Calculated properties

r²SCAN+rVV10 predicts that 1-hexyne adsorbed on a-SiO₂ with a surface OH coverage of 4.1 per nm² (supercell area of 1.45 nm²) (remark: not checked against measurements; one patch of a glass that a learned potential made; the slab has a lower form) has an adsorption energy of the intact molecule, negative when bound of -0.96 eV.